{"compound": "BaSrAgB₂S₆", "space_group": "Cm, No. 8", "method": "r²SCAN", "mean separation ⟨d⟩ between barium and its 14 closest neighbors [Å]": 3.480, "mean separation ⟨d⟩ between strontium and its 14 closest neighbors [Å]": 3.453}